{"formula": "CdB₂F₈", "sg": "C2/c", "xc": "r2SCAN", "distance to the next valence band [eV]": 0.00}
{"formula": "Rb2NaScAt6", "sg": "Fm-3m", "xc": "r²SCAN+rVV10", "distance to the next valence band [eV]": 0.00}
{"formula": "RuNa₄H₆", "sg": "R-3c", "xc": "r2SCAN", "distance to the next valence band [eV]": 0.00}
{"formula": "PdCs₂I₂Br₂", "sg": "Pmm2", "xc": "r²SCAN+rVV10", "distance to the next valence band [eV]": 0.00}
{"formula": "Ag₆CaCl₈", "sg": "P-3", "xc": "r²SCAN+rVV10", "distance to the next valence band [eV]": 0.00}
{"formula": "Ba2Ce3Se8", "sg": "C2/m", "xc": "r²SCAN+rVV10", "distance to the next valence band [eV]": 0.01}
{"formula": "MgK₂Cl₃F", "sg": "Immm", "xc": "r2SCAN", "distance to the next valence band [eV]": 0.03}
{"formula": "AcLa₂Rb₃Te₆", "sg": "C2/m", "xc": "r²SCAN+rVV10", "distance to the next valence band [eV]": 0.00}